Computed values

Formula & System & Functional & Remark & log10 of the Ru(0001)/SiOCH uptake rate ratio at 250 °C & log10 of the Ru(0001)/SiOCH uptake rate ratio at 350 °C \\
\hline
bare Ru(0001) versus methylated amorphous SiO2 (a model of SiOCH), with 2.8 Si-CH3 and 1.4 OH per nm² & initial uptake of bis(ethylcyclopentadienyl)ruthenium after the inhibitor benzaldehyde (100 Pa; a full layer wherever it stays), precursor at 10 Pa & transition-state theory on r2SCAN+rVV10 (no better than guessing on published processes) & this method missed its lab check on sticking probabilities; first steps on ideal surfaces, not a film's selectivity; one patch of a glass that a learned potential made; the slab may have a lower form; this approach missed its lab check on selectivity; uptake on Ru(0001) is rough; uptake on SiOCH is rough & 4.2 & 2.6 \\